Simulation summary

BaZn₂InSn (space group P4/nmm), (100) surface plane, slab thickness = 4.6 Å
functional: PBEsol
work function φ: 3.34 eV

Ta₃W₂C₅ (space group Immm), (010) surface plane, slab thickness = 8.8 Å
functional: r²SCAN+SOC
work function φ: 3.85 eV

YRh₂Sn (space group P6₃/mmc), (101̄0) surface plane, slab thickness = 11.5 Å
functional: AM05
work function φ: 3.52 eV

Rh₃Cu (space group I4/mmm), (100) surface plane, slab thickness = 3.7 Å
functional: HSE06
work function φ: 4.96 eV

Sc₂O (space group I4₁/amd), (110) surface plane, slab thickness = 10.8 Å
functional: vdW-DF-cx
work function φ: 2.40 eV

Ta₂Co₃Cu₃ (space group Cm), (010) surface plane, slab thickness = 7.2 Å
functional: PBEsol
work function φ: 4.61 eV

BaPt₂Al₂ (space group P4/nmm), (100) surface plane, slab thickness = 8.9 Å
functional: PBEsol+SOC
work function φ: 3.39 eV

Y₃InS (space group Cmcm), (100) surface plane, slab thickness = 7.8 Å
functional: r2SCAN
work function φ: 2.97 eV

CuZnBi, Ge substituting for Bi in a sheet, 1 in 8
functional: r2SCAN
remark: doubtful
work function φ: 4.04 eV

CaPd₄Ga₂Al (space group R3̄m), (101̄0) surface plane, slab thickness = 3.7 Å
functional: PBEsol
work function φ: 3.48 eV

C14 Mg₂Lu, (101̄0) surface plane, slab thickness = 15.4 Å
functional: PBEsol
work function φ: 3.48 eV

Sr₂IrNiO₆ (space group I4/m), (100) surface plane, slab thickness = 8.2 Å
functional: PBEsol
work function φ: 5.07 eV

Ba2NiO4 (space group I4/mmm), (001) surface, 12.9 Å film
functional: OFR2
work function φ: 2.87 eV

BaCaAs2 (space group P-6m2), (11-20) surface, 14.2 Å film
functional: rev-vdW-DF2
remark: doubtful
work function φ: 2.77 eV

SrZn2InGa (space group I4mm), (100) surface, 6.6 Å film
functional: r2SCAN
work function φ: 3.65 eV

PtPdAgB (space group R3m), (112̄0) surface plane, slab thickness = 6.1 Å
functional: BLYP
work function φ: 4.36 eV

Mn2GaGe (space group I4mm), (110) surface, 7.7 Å film
functional: HSE06
work function φ: 4.28 eV

BaRh₂Sn (space group P6₃/mmc), (101̄0) surface plane, slab thickness = 7.9 Å
functional: BLYP
work function φ: 2.25 eV

Y₃Co₂ (space group P3̄m1), (101̄1) surface plane, slab thickness = 9.8 Å
functional: MS-B86bl
work function φ: 2.78 eV

NbRh₂Al₃, (110)-oriented film, with a thickness of about 8 Å, orientation given in the ordered crystal's own axes
functional: PBEsol
work function φ: 4.59 eV

TiPdP, (001)-oriented film, with a thickness of about 11 Å, orientation given in the ordered crystal's own axes
functional: WC
work function φ: 3.66 eV

CaY₂O₂ (space group I4/mmm), (100) surface plane, slab thickness = 9.7 Å
functional: PBEsol
work function φ: 2.59 eV

MoGeSi (space group P4/nmm), (100) surface plane, slab thickness = 5.1 Å
functional: PBEsol
work function φ: 4.59 eV

Sc₆MnAs₂, (101̄0)-oriented film, thickness ≈ 12 Å, indices referred to the ordered cell, Ti substituted for the outermost Sc
functional: PBEsol
work function φ: 3.53 eV